crystal, space group, system, theory, remark, calculated bandgap energy [eV], measured
SnKH, "Ama2, No. 40", -3% biaxial strain in the (001) plane, hybrid DFT (HSE06), "doubtful: the cells may differ in a second way, such as a distortion that only some of them made, so their differences needn't come from the stated change", 1.40, -
Ga4As3Bi, "P-43m, No. 215", -, LAK, -, 0.00, -
HgCdTe2, "P-4m2, No. 115", at 8 GPa, DFT (LDA), -, 0.19, -
ScIrGa2, Cmcm, +3% uniaxial strain along [010], DFT-PBEsol, -, 0.00, -
Bi2YLa, "R-3m, No. 166", -1% biaxial strain in the (10-10) plane, mBEEF, -, 0.00, -
Sc3Ga5N8, "P3m1, No. 156", on the lattice of Ga5Al3N8, DD-RSH-CAM, -, 4.69, -
3R-InAgO2, -, "+2.4% uniaxial strain along [1-100], other dimensions held", GW (G0W0@r2SCAN), -, 1.66, "unstrained InAgO2 (α, delafossite, R-3m): band gap 1.92 eV"
Cd2Mg3ZnTe6, P1, -, hybrid DFT (HSE06), -, 2.42, -
Li2KAs, "Pmmn, No. 59", -, DFT (r2SCAN), -, 1.22, -
NiAs-type CuSn, -, +1% biaxial strain in the (0001) plane, HISS, -, 0.00, -
GaNi4Hf, "Cmmm, No. 65", -, HSEsol, -, 0.00, -
VRbI3, "P63/mmc, No. 194", on the lattice of CsVI3, hybrid DFT (HSE06), -, 3.38, -
Na2ZnSiS4, I-4, -, hybrid DFT (HSE06), -, 4.44, -
AgLaZnCa, "P4mm, No. 99", -, WC, -, 0.00, -
ZnHg2PbTe4, "R3m, No. 160", -, DFT (r2SCAN), -, 0.61, -
GaAuPt, "P63/mmc, No. 194", -, hybrid DFT (HSE06), -, 0.00, -
Pt2ScMgSr, "F222, No. 22", -, DFT-PBEsol, -, 0.00, -
Al4N3P, "I-42m, No. 121", on the lattice of Ga4N3P, hybrid DFT (HSE06), -, 1.94, -
ZnLi2SiS4, "Pmn21, No. 31", -, PBEsol+D3, -, 2.97, ZnLi2SiS4 (orthorhombic): band gap 3.9 eV
SnHgK2Se4, "I-42m, No. 121", -1.5% biaxial strain in the (001) plane, r2SCANh, -, 2.49, unstrained SnHgK2Se4 (tetragonal): band gap 2.01 eV
HgZnSe2, "P-4m2, No. 115", -, hybrid DFT (HSE06), -, 0.88, -
MgPb2SnSe3S, Pm, -, hybrid DFT (HSE06), -, 0.26, -
Au3SbSeTe3, "R3m, No. 160", -, DFT-PBEsol, -, 0.00, -
Bi4AlIn3, "R3m, No. 160", on the lattice of In3AlSb4, hybrid DFT (HSE06), -, 0.00, -
AgIr2Ca2, "Immm, No. 71", -, DFT (r2SCAN), -, 0.00, -
Al2InN3, "P-3m1, No. 164", at 6 GPa, hybrid DFT (HSE06), -, 4.02, -
trigonal Ga2FeS4, -, -, MN12-SX, -, 2.68, -
PdSe, "P42/mmc, No. 131", -, DFT (r2SCAN), -, 0.00, PdSe (P42/m): band gap 0.2 eV (thermal gap)
YBiO2Se, I4mm, -, hybrid DFT (HSE06), -, 2.35, -
Co5Fe4, "I4/mmm, No. 139", on the lattice of Fe4Pd5, hybrid DFT (HSE06), doubtful: it relaxed to a cell whose proportions differ from the given one's by over 8%, 0.00, -
GeSi7, "I-42m, No. 121", -, hybrid DFT (HSE06), -, 1.08, -
ZnLaMg2P3, "P63/mmc, No. 194", -, DFT-PBEsol, -, 0.50, -